Computed values

Crystal	Space group	Functional	Remark	Near-Fermi-level density of states (DOS, window half-width ≈ 0.4 eV) [states/eV per atom]
Sn₂Pd₄Ca₃	C2/m	r2SCAN	doubtful	0.429